Simulation summary

tetragonal Al<sub>5</sub>CoCu<sub>3</sub>Ni in P4mm was studied in PBEsol, where its magnetic moment equals 0.06 μB per atom.

TlIF6 in R-3m was studied in PET-MAD-S 1.6 (machine-learned potential) (remark: without LO-TO splitting), where its highest phonon wavenumber at q = 0 (without LO–TO splitting) equals 582 cm^-1.